Computed values

According to HISS, Pd replacing Ga (Pd_Ga) in wurtzite GaN [P6₃mc] (total spin moment of 3 μB in the 0 charge state and 2 μB in the -1 charge state) (remark: such values missed their lab check) has a vertical optical emission energy, conduction band to defect, charge 0 before capture of 1.32 eV, a vertical photoionisation energy for electron release from charge state -1 of 2.36 eV, a vertical emission energy for radiative capture of a hole by the defect in charge state -1 of 1.70 eV and a vertical photoionisation energy for hole release from charge state 0 of 2.74 eV.

According to LC-ωPBE-D3(BJ)/SMD//B3LYP-D4 with no outer waters, the aqueous conversion of [Co(CH2N5)(OH)(H2O)3] (trigonal bipyramidal, quartet, ligand bound by 1 ring N) to [Co(CH2N5)(OH)(H2O)2] (tetrahedral, quartet, ligand bound by 1 ring N) (balanced by liquid water; ligand, in any protonation state: 5-aminotetrazolate) (remark: not checked against measurements) has a change in standard Gibbs free energy at 25 °C of -4.1 kJ/mol.

At the DFT-r2SCAN level, Sb on Y's site in cubic Y2O3 [Ia-3] (charge -2, on the Y site with 6 O at 2.25 to 2.33 Å) shows a Bader charge on a single Y atom at 4.2 Å from the defect centre of 2.20 e and a Bader charge on a single Y atom at 4.6 Å from the defect centre of 2.19 e.

At the HSE06-D3(BJ)//r²SCAN+rVV10 level, the reaction NH3(g) + CH3* → NH2* + CH4(g) (exchange with a surface group; the molecule's H atom bonds to the surface group's C atom, and the rest of the molecule stays on the surface) at a surface B atom next to Ga on (0001) surface of GaN, hydrogen-terminated away from the reaction site (H on 3 of every 4 surface atoms, including a neighbouring Ga, 1.05 nm² slab cell) (remark: not checked against measurements) shows an energy barrier measured from the adsorbed state of 2.05 eV, a transition-state energy relative to the separated reactants of 0.13 eV and a reverse barrier height with respect to the products in their adsorbed state of 1.21 eV.